Computed values

r2SCAN run on KPtAs [P6₃/mmc], spin polarisation off finished: modulus of rigidity = 18 GPa, Young's modulus = 48 GPa
r2SCAN run on GdGa [Cmcm] finished: modulus of rigidity = 41 GPa, Young's modulus = 101 GPa
r2SCAN run on Nb₂B₃ [Cmcm] finished: modulus of rigidity = 220 GPa, Young's modulus = 527 GPa
r2SCAN run on NaSc2TaC2 [P63/mmc] finished: modulus of rigidity = 33 GPa, Young's modulus = 87 GPa
r2SCAN run on GdZr4C5 [P4/nmm] finished: modulus of rigidity = 128 GPa, Young's modulus = 312 GPa
r2SCAN run on CeNiB₄ [Cmmm] finished: modulus of rigidity = 143 GPa, Young's modulus = 346 GPa
PBE run on Mg₄Ag₇Ga₅ [P-43m] finished: modulus of rigidity = 11 GPa, Young's modulus = 30 GPa
r2SCAN run on LaGdAu₂ [Fm-3m] finished: modulus of rigidity = 20 GPa, Young's modulus = 55 GPa
PBE run on EuRe₄B₄ [P4₂2₁2] finished: modulus of rigidity = 123 GPa, Young's modulus = 317 GPa
PBE run on Rh₅In₆ [P4/mmm] finished: modulus of rigidity = 44.5 GPa, Young's modulus = 120 GPa
r²SCAN+rVV10 run on CsNb₃S₆ [P-62m] finished: modulus of rigidity = 21 GPa, Young's modulus = 55 GPa
r2SCAN run on CsGaSi₃As₄ [Cm] finished: modulus of rigidity = 20 GPa, Young's modulus = 51 GPa
r2SCAN run on V2Re3B3 [I4cm] finished: modulus of rigidity = 171 GPa, Young's modulus = 439 GPa
PBEsol run on L21 Mn₂VAl finished: modulus of rigidity = 110 GPa, Young's modulus = 280 GPa
r2SCAN run on Nb2Os [I4/mmm] finished: modulus of rigidity = 88.4 GPa, Young's modulus = 237 GPa
r2SCAN run on monoclinic WO₂ [P2₁/c] finished: modulus of rigidity = 141.5 GPa, Young's modulus = 367 GPa
r2SCAN run on La₂GdN₃ [P-3m1] finished: modulus of rigidity = 82 GPa, Young's modulus = 205 GPa
r2SCAN run on Gd₂NH₃ [P-3m1] finished: modulus of rigidity = 76.1 GPa, Young's modulus = 190 GPa
PBE run on MoNiAs [P-62m] finished: modulus of rigidity = 77 GPa, Young's modulus = 206 GPa
r2SCAN run on EuLuAl₂O₆ [Pmc2₁] finished: modulus of rigidity = 125 GPa, Young's modulus = 312 GPa
r2SCAN run on TiRu3B [Pm-3m] finished: modulus of rigidity = 159.1 GPa, Young's modulus = 397 GPa
PBE run on W₂Ni₃Be [P6₃/mmc] finished: modulus of rigidity = 125.2 GPa, Young's modulus = 323 GPa
r2SCAN run on CsICl₂ [R-3m] finished: modulus of rigidity = 6 GPa, Young's modulus = 16 GPa
r²SCAN+rVV10 run on Rb₃Cr₅O₁₀ [Cm] finished: modulus of rigidity = 37 GPa, Young's modulus = 99 GPa
r2SCAN run on Ti₃Cu₂P₄ [P-3m1] finished: modulus of rigidity = 79 GPa, Young's modulus = 200 GPa
r²SCAN+rVV10 run on K3Au3As2 [R-3m] finished: modulus of rigidity = 11.9 GPa, Young's modulus = 31.4 GPa
r2SCAN run on Co₃ZnN [Pm-3m] finished: modulus of rigidity = 109 GPa, Young's modulus = 280 GPa
r²SCAN+U run on MgNiPt₂O₆ [Cmmm] finished: modulus of rigidity = 80.5 GPa, Young's modulus = 215 GPa
r²SCAN+rVV10 run on CuBeI₃ [C222₁] finished: modulus of rigidity = 14 GPa, Young's modulus = 36 GPa
r²SCAN+rVV10 run on RbNaTiO₃ [C2/c] finished: modulus of rigidity = 22.7 GPa, Young's modulus = 61.6 GPa
r2SCAN run on PtF₂ [Pbca] finished: modulus of rigidity = 23 GPa, Young's modulus = 65 GPa
r²SCAN+rVV10 run on K₃AuSe₂ [R-3c] finished: modulus of rigidity = 8.4 GPa, Young's modulus = 22.2 GPa